First-principles data

In2GaAlN4 (Amm2), O substituting for N (next to 2 Ga and 2 In), 12.5% O by HSE06 -> theoretical widest DOS gap near the Fermi level E_F 1.012 eV, theoretical energy separation between the highest filled and lowest empty states 0.000 eV